DFT results

PBEsol with the coupling to phonons predicts that SrAu$_{4}$Tl [#216] has an electronic specific heat coefficient γ of 20.92 mJ/(mol K²).

PBEsol with the coupling to phonons gives IrSi$_{2}$ [#225] an electronic specific heat coefficient γ of 4.13 mJ/(mol K²).

PBEsol with the coupling to phonons predicts that TiTc$_{3}$ [#123] has an electronic specific heat coefficient γ of 12.90 mJ/(mol K²).

PBEsol with the coupling to phonons predicts that LiPdH [P4/mmm] has an electronic specific heat coefficient γ of 1.31 mJ/(mol K²).

PBEsol with the coupling to phonons predicts that LaRhSi2 [Cmcm] has an electronic specific heat coefficient γ of 7.70 mJ/(mol K²).

PBEsol with the coupling to phonons gives PdIn$_{2}$Te$_{3}$ [#166] an electronic specific heat coefficient γ of 10.19 mJ/(mol K²).

PBEsol with the coupling to phonons predicts that Mo$_{2}$CuBe$_{3}$ [#194] has an electronic specific heat coefficient γ of 4.91 mJ/(mol K²).

PBEsol with the coupling to phonons predicts that ThPd$_{2}$B$_{2}$C [#139] has an electronic specific heat coefficient γ of 16.33 mJ/(mol K²).

PBEsol with the coupling to phonons predicts that HfOs [Pm-3m] has an electronic specific heat coefficient γ of 0.79 mJ/(mol K²).

PBEsol with the coupling to phonons gives Sc$_{2}$OsIr [#225] an electronic specific heat coefficient γ of 5.23 mJ/(mol K²).

PBEsol with the coupling to phonons predicts that Sc$_{2}$OsIn [#225] has an electronic specific heat coefficient γ of 7.05 mJ/(mol K²).

PBEsol with the coupling to phonons gives ScMoC$_{2}$ [#194] an electronic specific heat coefficient γ of 19.85 mJ/(mol K²).